CuHgNaSe4Sn [I-4] (-2.4% biaxial strain in the (110) plane) was studied in r²SCAN+rVV10, where its atomic volume equals 26.3 Å³/atom.

Within PET-OMat-S (machine-learned potential), Mn2RuSi [F-43m] is found to have an atomic volume of 12.0 Å³/atom.

ordered Mo2Si0.75Ge0.25 [P422] was studied in r²SCAN, where its atomic volume equals 14.6 Å³/atom.

C5HfSi4 [P3m1] was studied in r²SCAN+D3(BJ), where its atomic volume equals 11.3 Å³/atom.